diamond cubic Si (Fd-3m), Al on Si's site next to interstitial Na, charge 0, atom: Si with 3 Si at 2.34 to 2.41 Å, 1 Al at 2.50 Å and 1 Na at 2.77 Å, 2.5 Å from the defect / PBEsol ΔSCF on r2SCAN geometries (remark: such values missed their lab check; one k-point can split like atoms by about 0.3 eV; the frozen core may make Si's shifts 10 to 20% too large) / core-level Si 2p binding-energy shift (relative to the perfect crystal): -0.38 eV
SiO₂/Si(111) interface, Si atom (bonded to 1 O at 1.67 Å and 3 Si at 2.33 to 2.42 Å; 1.0 Å into the Si from the interface) in a stack / HSE06 ΔSCF (remark: atoms' shifts narrowly missed their lab check; one small model of the interface; the frozen core made Si's shifts 12% too large in test molecules) / core-level Si 2p binding-energy shift (relative to the mean line inside the Si): 0.95 eV
quartz (silica) (P3₂21), C at the Si position paired with N at the O position, charge -1, atom: Si with 1 N at 1.63 Å and 3 O at 1.65 to 1.66 Å, 1.6 Å from the defect / HSE06 ΔSCF on r2SCAN geometries (remark: such values missed their lab check; the frozen core may make Si's shifts 10 to 20% too large) / core-level Si 2p binding-energy shift (relative to the perfect crystal): -1.98 eV
SiO2 on Si3N4, Si atom (bonded to 4 N at 1.71 to 2.03 Å; 2.7 Å from the defect's centre; 2.1 Å into the amorphous Si3N4 from the interface) at an O vacancy (charge +2; 0.4 Å into the amorphous Si3N4 from the interface) in a stack / PBEsol ΔSCF on HSE06 geometries (remark: atoms' shifts narrowly missed their lab check; one small model of the interface; the frozen core made Si's shifts 12% too large in test molecules) / core-level Si 2p binding-energy shift (relative to the mean line inside the amorphous Si3N4 without the defect): 1.85 eV / initial-state part of the Si 2p shift (relative to the mean line inside the amorphous Si3N4 without the defect): 1.93 eV / final-state (screening) part of the Si 2p shift (relative to the mean line inside the amorphous Si3N4 without the defect): -0.08 eV
4H-silicon carbide, B at the C position paired with an O interstitial, 4H polytype, charge +1, on the C site with 4 Si at 1.89 Å, atom: Si with 1 O at 1.76 Å and 3 C at 1.83 to 1.87 Å, 1.8 Å from the defect / PBEsol ΔSCF on r2SCAN geometries (remark: such values missed their lab check; the frozen core may make Si's shifts 10 to 20% too large) / core-level Si 2p binding-energy shift (relative to the same site in the perfect crystal): 1.33 eV / core-level Si 2p binding-energy shift (relative to the mean over Si's sites in the perfect crystal): 1.31 eV
zinc-blende SiGe (F-43m), Ir on Si's site, an ordered alloy, charge +1, atom: Si with 4 Ge at 2.40 to 2.42 Å, 3.9 Å from the defect / HSE06 ΔSCF on r2SCAN geometries (remark: such values missed their lab check; one k-point can split like atoms by about 0.3 eV; the frozen core may make Si's shifts 10 to 20% too large) / core-level Si 2p binding-energy shift (relative to the perfect crystal): 0.20 eV
Si(110)/SiO₂/HfO₂ stack, Si atom (bonded to 4 Si at 2.35 to 2.36 Å; 6.4 Å into the Si from the Si/SiO2 interface at the channel's upper face) in a stack / HSE06 ΔSCF (remark: atoms' shifts narrowly missed their lab check; one small model of the interface; the frozen core made Si's shifts 12% too large in test molecules) / core-level Si 2p binding-energy shift (relative to the mean line inside the Si): 0.00 eV
Si₀.₇₅Ge₀.₂₅(001)/SiO₂ heterostructure with the Si₀.₇₅Ge₀.₂₅ epitaxially strained to Si, Si atom (bonded to 4 O at 1.60 to 1.63 Å; 1.1 Å into the amorphous SiO2 from the interface) in a stack / HSE06 ΔSCF (remark: atoms' shifts narrowly missed their lab check; one small model of the interface; the alloy is an ordered stand-in; the frozen core made Si's shifts 12% too large in test molecules; includes this model's interface dipole) / core-level Si 2p binding-energy shift (relative to the mean line inside the Si0.75Ge0.25): 3.62 eV